Calculated properties

one Sr atom on free-standing monolayer h-BN with a four-atom hole (one N and its three neighbours) / r²SCAN+rVV10 (remark: this method missed its lab check) / binding energy at the most stable site, relative to the free atom (positive = bound): 9.16 eV / transition-state energy for penetration relative to the free atom: -9.05 eV / energy change on moving one Sr atom from the bulk to its most stable site: -7.18 eV / E_f of the penetration transition state (μ_Sr = bulk Sr): -7.07 eV / energy change from an adatom on the pristine sheet to the most stable site: -8.94 eV / energy of the penetration transition state referenced to the adatom on the pristine sheet: -8.83 eV
Cu (copper) (Fm-3m, #225), substitutional-interstitial Ni-O pair (Ni on the Cu site), 108-site supercell, pair separation 4.03 Å, 1 common host neighbor, O coordinated by 6 Cu / r2SCAN (remark: not checked against measurements) / E_bind (> 0 attractive, < 0 repulsive): -0.008 eV
NiAl (nickel monoaluminide) (Pm-3m, #221), C_Ni–C_Ni pair (both C atoms off-center), CsCl structure, supercell of 108 sites, pair separation 2.97 Å, site-to-site distance 4.05 Å, 2 shared host neighbours, 1 Ni and 4 Al neighbours per C / r2SCAN (remark: not checked against measurements; the lone C has another site of nearly the same energy; may include binding to the vacancy beside C) / E_bind (> 0 attractive, < 0 repulsive): 0.219 eV
one Sc atom on free-standing nanoporous graphene with a H-terminated one-ring pore (6 C atoms removed, 6 rim atoms each bonded to one H) / rev-vdW-DF2 on r²SCAN+rVV10 geometries (remark: the same calculation in r2SCAN+rVV10 missed its lab check) / binding energy at the most stable site, relative to the free atom (positive = bound): 1.90 eV / transition-state energy for penetration relative to the free atom: -0.90 eV / energy change from an adatom on the pristine sheet to the most stable site: -0.35 eV / energy of the penetration transition state referenced to the adatom on the pristine sheet: 0.65 eV
lone copper atom on a free-standing one-layer 1T-HfSe2 membrane with two Se vacancies, one in each face and as near each other as possible / RPBE on r²SCAN+rVV10 geometries (remark: the same calculation in r2SCAN+rVV10 missed its lab check; the empty opening is metastable) / binding energy at the most stable site, relative to the free atom (positive = bound): 2.93 eV / transition-state energy for penetration relative to the free atom: -2.27 eV / energy change from an adatom on the pristine sheet to the most stable site: -0.94 eV / energy of the penetration transition state referenced to the adatom on the pristine sheet: -0.28 eV
one Sb atom on free-standing monolayer 1T-TiS2 with two S vacancies, one in each face and as close as they can be / rev-vdW-DF2 on r²SCAN+rVV10 geometries (remark: the same calculation in r2SCAN+rVV10 missed its lab check; includes a lasting relaxation of the sheet; the empty opening is metastable) / binding energy at the most stable site, relative to the free atom (positive = bound): 2.58 eV / transition-state energy for penetration relative to the free atom: -1.45 eV / energy change from an adatom on the pristine sheet to the most stable site: -0.69 eV / energy of the penetration transition state referenced to the adatom on the pristine sheet: 0.43 eV
one Ca atom on free-standing monolayer 1H-WS2 with one W vacancy / r²SCAN+rVV10 (remark: this method missed its lab check) / binding energy at the most stable site, relative to the free atom (positive = bound): 6.42 eV / transition-state energy for penetration relative to the free atom: -4.49 eV / energy change on moving one Ca atom from the bulk to its most stable site: -4.19 eV / E_f of the penetration transition state (μ_Ca = bulk Ca): -2.25 eV / energy change from an adatom on the pristine sheet to the most stable site: -5.21 eV / energy of the penetration transition state referenced to the adatom on the pristine sheet: -3.27 eV
one Mo atom on free-standing monolayer 1H-MoS2 with Nb in place of one Mo / HSE06+rVV10 on r²SCAN+rVV10 geometries (remark: the same calculation in r2SCAN+rVV10 missed its lab check; a lower state that displaces an atom of the sheet isn't counted) / binding energy at the most stable site, relative to the free atom (positive = bound): 3.07 eV / energy change from an adatom on the pristine sheet to the most stable site: -1.86 eV